First-principles data

Formula; Case; Functional; Remark; Activation barrier from the adsorbed reactant [eV]; Energy of the transition state relative to the gas-phase reactant [eV]
reaction Ru(Me-amd)2(CO)2* → Ru(Me-amd)(CO)2* + Me-amd* on Ru(0001) precovered with 5.0 H per nm²; 1.59 nm² cell, Me-amd: N,N'-dimethylacetamidinate; rev-vdW-DF2; "this method missed its lab check on clean surfaces' barriers; the search may have missed a lower arrangement of the layer; DFT didn't follow the whole path"; 0.22; -3.40